First-principles data

Crystal  Symmetry  System  Method  Result
2H-niobium(IV) selenide  -  Mo_Nb center, 1 in every 8 substituted  vdW-DF-cx  N(E) within ~0.4 eV of EF 0.683 states/eV per atom
Ti₂Ga  #139  W_Ti center, 1 in every 18 substituted  DFT-PBEsol  N(E) within ~0.4 eV of EF 0.941 states/eV per atom
TiPt₈  #139  Ge_Pt center (next to 11 Pt and 1 Ti), 6.25% Ge doping  DFT-HSE06  N(E) within ~0.4 eV of EF 0.527 states/eV per atom
CoIrF₆  #148  Sb_Co center, 1 in every 4 substituted  BEEF-vdW  N(E) within ~0.4 eV of EF 0.685 states/eV per atom; spin polarization near the Fermi level -49.71 %; total spin magnetic moment of the cell 12 μB; largest atomic spin magnetic moment 2.778 μB
MgPd₃Au₁₂  #123  neutral Nᵢ center, 32-atom supercell  DFT-PBEsol  N(E) within ~0.4 eV of EF 0.330 states/eV per atom
ordered Hf₀.₅Ti₀.₅SeTe  #164  neutral Se_Te center, 54-atom supercell  MS1  N(E) within ~0.4 eV of EF 0.403 states/eV per atom
Hf5Si3  P63/mcm  Fe substituting for Hf (15-fold site), 1 in 20  r2SCAN+rVV10  N(E) within ~0.4 eV of EF 0.474 states/eV per atom; spin polarization near the Fermi level -4.69 %; total spin magnetic moment of the cell 3.21 μB; largest atomic spin magnetic moment 3.050 μB
Sc2Rh5B2Si  P4/mbm  Ge substituting for Si, 1 in 4  DFT-PBEsol  N(E) within ~0.4 eV of EF 0.269 states/eV per atom